Calculated properties

The Si-H pair (Si on Ru's site and interstitial H) in Ru in P63/mmc (96-site supercell) was studied in DFT-r2SCAN (remark: not checked against measurements), where its binding energy Eb in the most energetically favorable arrangement identified (positive values indicate attraction) equals 0.042 eV.
The complex formed by two interstitial hydrogen atoms in molybdenum in Im-3m, #229 (108-site supercell, H–H distance 3.69 Å, no shared host neighbors, each H coordinated by 4 Mo) was studied in DFT-r2SCAN (remark: not checked against measurements), where its binding energy (positive for attraction) equals -0.005 eV.
The interstitial-interstitial H–O complex in ruthenium aluminide in Pm-3m, #221 (CsCl-structured host, 108-site supercell, separation 2.99 Å, disjoint first-neighbour shells, local environment of H: 2 Ru, 2 Al and of O: 2 Al, 2 Ru) was studied in RPBE on rescaled r2SCAN geometries (remark: not checked against measurements), where its binding energy (positive for attraction) equals -0.020 eV.
Within RPBE on rescaled r2SCAN geometries, interstitial C paired with V substituting for Cu in copper in Fm-3m, #225 (supercell of 108 sites, pair distance 1.83 Å, 4 shared host neighbours, C with 5 neighbouring Cu) (remark: not checked against measurements) is found to have a binding energy (positive for attraction) of 1.068 eV.
Within DFT-r2SCAN, the interstitial-interstitial C–H complex in cobalt in Fm-3m, #225 (supercell with 108 lattice sites) (remark: not checked against measurements; r2SCAN overstates cobalt's moment) is found to have a binding energy Eb in the most energetically favorable arrangement identified (positive values indicate attraction) of 0.077 eV.